First-principles data

At the PET-OMat-S (machine-learned potential) level, PdPtNi8 [P4/m] shows a cell volume per atom of 12 Å³/atom.